According to DFT-r2SCAN, a (1 1 0)-oriented surface of YCuSb in F4̄3m has a surface energy of 0.70 J/m².

According to DFT-r2SCAN, NaBaH3 in R-3c has a net moment of 0.00 μB per atom.